First-principles data

Compound	Space group	System	Method	Result
CuO	-	sheet, on the lattice of SnO	GGA-PBEsol	mean NN distance 1.911 Å; mean Cu-site bond distance (CN = 4) 1.911 Å
monoclinic HfMoO₅	Pm, no. 6	+1.5% isotropic strain within the (001) plane	GGA-PBE	theoretical direct band gap 1.013 eV
Li2TaNbO6	P4/m	at 8 GPa	HSE06@PBE	theoretical VBM–CBM gap 4.00 eV
monoclinic MnFe₄Co₃	Pm, no. 6	-1% uniaxial strain parallel to [001]	GGA-PBE	magnetization M 2.16 μB/atom